LDA+U gives Ti3TaO (space group Pm-3m) a density of states within about 0.2 eV of the Fermi level of 0.474 states/eV per atom.